Calculated properties

TaN (space group P$\bar{6}$m2), (10$\bar{1}$0) cleavage with P replacing N atoms at the fracture plane, WC structure type, 2.95 P/nm² = 1 per 4 primitive 2D cells, no net cell charge, interplanar spacing at the cut 1.70 Å, terminations N and Ta on the two faces; PBEsol on rescaled r2SCAN geometries (remark: not checked against measurements; may be of another magnetic state; the guest affects this cut only indirectly); change in the work of rigid separation from the pure host value, per phosphorus atom: -0.92 eV; critical stress σ$_c$ for rigid cleavage, estimated at the r²SCAN peak-stress opening: 59.5 GPa; relative change in cohesive strength vs. the pure crystal (estimated at the r2SCAN peak-stress separation): -5.4 %